osmium–mercury neutral-atom pair in isolation, lowest-energy electronic solution found
functional: scalar-relativistic r2SCAN
energy of the next electron configuration found above the lowest at 1.1 Å separation: 0.46 eV
energy of the next electron configuration found above the lowest at 1.2 Å separation: 0.84 eV
energy of the next electron configuration found above the lowest at 1.3 Å separation: 0.72 eV
energy of the next electron configuration found above the lowest at 1.4 Å separation: 0.50 eV
energy of the next electron configuration found above the lowest at 1.5 Å separation: 0.30 eV
energy of the next electron configuration found above the lowest at 1.8 Å separation: 0.10 eV